Computed values

AlMe2Cl adsorbed on amorphous SiO2 with 4.1 Si-CH3 per nm², coverage 0.69 per nm², intact | rev-vdW-DF2//r2SCAN+rVV10 (remark: not checked against measurements; one small patch, and a learned potential made the glass) | adsorption energy referenced to ½ [Me2AlCl]2 -0.23 eV
H-terminated GaN(0001), reaction GaCl(g) → GaCl* (adsorption of a growth species), H on three top atoms in four, 1.05 nm² cell | HSE06-D3(BJ)//r2SCAN+rVV10 (remark: not checked against measurements) | adsorption energy E_ads (negative if bound) -1.99 eV
one CO molecule on free-standing pristine graphene | r2SCAN+rVV10 (remark: r2SCAN+rVV10 missed its lab check on the few such cases measured) | physisorption energy (negative if bound) -0.130 eV
AlMe3 adsorbed on 4H-SiC(0001), with one OH on each top Si atom, coverage 1.02 per nm², intact | r2SCAN+rVV10 (remark: not checked against measurements; an idealized termination) | binding energy relative to ½ Al2Me6(g) (negative = more stable than the free dimer) -0.27 eV
one HCl molecule on free-standing monolayer h-BN with a ten-atom hole (two fused rings) whose 8 rim atoms each carry one H, the relaxed defect's two sides differ, and one is called the upper | RPBE-D3(0) on r2SCAN+rVV10 geometries (remark: r2SCAN+rVV10 missed its lab check on the few such cases measured) | adsorption energy (in its physisorption well on the upper side, negative if bound) -0.271 eV | adsorption energy (in its physisorption well on the way out below, negative if bound) -0.294 eV
clean AlN(000-1)-2×2 with Al adatoms, reaction GaCl(g) → GaCl* (adsorption of a growth species), 1.00 nm² cell | HSE06-D3(BJ)//r2SCAN+rVV10 (remark: not checked against measurements; a bond of the slab itself opens) | adsorption energy E_ads (negative if bound) -1.68 eV
AlCl3 on 1 ML OH-capped Si(111) (one OH atop each top Si), coverage 0.87 per nm², intact | ωB97M-V//r2SCAN+rVV10 (remark: not checked against measurements; an idealized termination) | adsorption energy per half Al2Cl6 molecule consumed, free Al2Cl6 as reference -1.18 eV
bare m-HfO2(001) with adsorbed AlCl3, coverage 0.95 per nm², intact | r2SCAN+rVV10 (remark: not checked against measurements; the surface is metastable, as it has a lower form; at best metastable, as a reacted form is lower in r2SCAN+rVV10) | adsorption energy per half Al2Cl6 molecule consumed, free Al2Cl6 as reference -2.93 eV